{"compound": "OH-terminated m-HfO₂(1̄11) (terminal OH: 2.3 nm⁻², bridging OH: 2.3 nm⁻²)", "system": "C atom (in C12H30N4W; bonded to N and 3 C; C-N 1.51 Å, C-C 1.53 to 1.54 Å) of reacted W(NtBu)2(NMe2)2 (turned into C12H31N4OW (with OH from the slab, on Hf and O)), adsorption density 0.57 nm⁻²", "method": "r2SCAN+rVV10", "remark": "other products may be lower", "height relative to the topmost heavy atom of the surface before adsorption [angstrom]": 1.9}
{"compound": "pristine Co(0001)", "system": "O atom (in C11H10Co2O5; bonded to C; O-C 1.18 Å) of the adsorbed product of the step CCTBA → CO* + C11H10Co2O5* (CCTBA dissociates at its Co-C bond), adsorption density 1.19 nm⁻²", "method": "r2SCAN+rVV10", "remark": "the product may have lower forms", "height relative to the topmost heavy atom of the surface before adsorption [angstrom]": 2.5}
{"compound": "clean (010) surface of β-Ga₂O₃", "system": "Cl atom (in Cl4Ta; bonded to Ta, and to Ga of the surface; Cl-Ta 2.71 Å, Cl-surface Ga 2.26 Å) of reacted TaCl5 (split into Cl4Ta (on Ga and O) and Cl (on Ga)), adsorption density 0.73 nm⁻²", "method": "r2SCAN+rVV10", "remark": "the surface is metastable, as it has a lower form; other products may be lower", "height relative to the topmost heavy atom of the surface before adsorption [angstrom]": 2.1}